compound, space group, system, functional, remark, result
trigonal GeSnS2Te2, P-3m1, -, r2SCAN meta-GGA, -, density of states within about 0.2 eV of the Fermi level 0.431 states/eV per atom
Lu3InN2, P63/mmc, -, PET-OMat-S (machine-learned potential), -, shear modulus (Hill average) 73.95 GPa; Young's modulus (Hill average) 180.2 GPa; elastic constant C11 220.7 GPa; elastic constant C12 57.21 GPa; elastic constant C13 51.62 GPa; elastic constant C33 198.5 GPa
cubic LiVOsSn, F-43m, lattice parameters set to LiNbOsSn values, PET-OMAD-S (machine-learned potential), -, shear modulus (Hill average) 26.33 GPa; Young's modulus (Hill average) 73.68 GPa; elastic constant C11 161.3 GPa; elastic constant C12 102.5 GPa; elastic constant C44 24.47 GPa; Poisson's ratio (Hill average) 0.399
tetragonal Pb4SnSe3Te2, I4mm, "(001) biaxial strain, ε = +2%", PET-OMAD-S (machine-learned potential), -, volume 31.3 Å³/atom
Pb4Zn2Se3Te3, C2/m, -, DFT-LDA, -, mean electron effective mass 0.14 m_e
triclinic C10H10F2CdN6O2, P-1, -, r2SCAN+D3(BJ), doubtful, mean electron effective mass 3.37 m_e
MgZnO2, Cm, -, DFT (PBEsol), -, energy relative to the Pm order 0.963 meV/atom
HfTiGe2O8, Imm2, "+1.5% biaxial strain in the (001) plane, other dimensions held", PET-OMat-S (machine-learned potential), -, "energy relative to the unstrained cell 5.885 meV/atom; mean in-plane stress, positive in tension 5.574 GPa"